First-principles data

formula & space group & functional & result \\
\hline
wurtsalt ZnZrN2 & - & HSE06 hybrid DFT & calculated Eg^dir 3.96 eV; calculated E_gap with SO coupling 3.23 eV; mass density 6.26 g cm⁻³; signed distance to the hull of all other phases (positive above) -38 meV/atom \\
Sr3Mg2As2Te2 & #166 & HSE06 hybrid DFT & calculated Eg^dir 2.53 eV; calculated E_gap with SO coupling 1.81 eV \\